## beta-NaAlO2, electrons in the conduction band
r2SCAN+SOC results
absolute Seebeck coefficient S(T = 900 K) at doping level N = 1e+18 cm⁻³: -530 uV/K
absolute Seebeck coefficient S(T = 900 K) at doping level N = 1e+19 cm⁻³: -334 uV/K
absolute Seebeck coefficient S(T = 900 K) at doping level N = 1e+20 cm⁻³: -152 uV/K

## cubic Ba2MnZrO6 (Fm-3m)
r2SCAN+U results
average Ba vibrational frequency ωav: 120 1/cm
average Mn vibrational frequency ωav: 322 1/cm
average Zr vibrational frequency ωav: 225 1/cm
average O vibrational frequency ωav: 394 1/cm

## Ca4MgSi2N6 (Fddd)
r²SCAN results
constant-volume specific heat capacity at 298 K: 0.723 J g⁻¹ K⁻¹

## monoclinic Se2S (C2), electrons in the conduction band
HSE06+SOC results
absolute Seebeck coefficient S(T = 600 K) at doping level N = 1e+18 cm⁻³: -616 uV/K
absolute Seebeck coefficient S(T = 600 K) at doping level N = 1e+19 cm⁻³: -419 uV/K
absolute Seebeck coefficient S(T = 600 K) at doping level N = 1e+20 cm⁻³: -235 uV/K
absolute Seebeck coefficient S(T = 600 K) at doping level N = 1e+21 cm⁻³: -114 uV/K